Calculated properties

At the r²SCAN+rVV10 level, Rb2PdSe2 (Immm) shows a mean atomic volume of 28.8 A^3/atom.

According to r²SCAN+U, h-MnScO$_{3}$ has an E$_{f}$ of -3.00 eV per atom.

At the r2SCAN level, calcite-type zinc(II) carbonate shows a theoretical density of 4.46 g/cm^3 and a cohesive energy E$_{c}$ of 5.10 eV per atom. As measured, ZnCO3 (R-3c) has a density of 4398 kg/m³ (293 K).

At the r2SCAN level, W6OsGa (Pm-3) shows a mean atomic volume of 15.5 A^3/atom.

At the r2SCAN level, calcium beryllium boride (CaBeB) (P6$_{3}$/mmc) shows a theoretical density of 2.23 g/cm^3, a decomposition energy ΔE$_{d}$ (compound minus competing phases) of 424 meV per atom, a cohesive energy E$_{c}$ of 3.83 eV per atom and an electronic density of states at the Fermi level N(E$_{F}$) of 0.59 per eV per atom.

According to r2SCAN, yttrium iron nitride (YFeN$_{2}$) (Pnma) has a mean atomic volume of 12.2 A^3/atom.

According to G0W0@r²SCAN, before the exciton, sodium lithium sulfide (NaLiS) (P4/nmm) has a theoretical fundamental gap from G0W0 without electron–hole interaction of 5.42 eV.

At the r²SCAN+rVV10 level, beryllium diboride (BeB$_{2}$) (P6$_{3}$/mmc) shows a theoretical density of 2.62 g/cm^3, a decomposition energy ΔE$_{d}$ (compound minus competing phases) of 243 meV per atom, a cohesive energy E$_{c}$ of 5.36 eV per atom and an electronic density of states at the Fermi level N(E$_{F}$) of 0.03 per eV per atom. As measured, BeB2 (hexagonal, P6/mmm) has a density of 2.42 g/cm³ (theoretical density).